Calculated properties

According to MACE-MPA-0 (machine-learned potential), the (1 0 0) surface of Y2RhSn (P2_1/m) (11.6 Å film) has a surface energy of 0.88 J/m^2.
At the HSE level, the (11-20) surface of ZnBi2O6 (P-31m) (8.2 Å film) shows a surface energy of 0.86 J/m^2.